{"formula": "Sr2MgI6", "sg": "C2/m", "xc": "rev-vdW-DF2", "computed smallest direct gap [eV]": 3.077}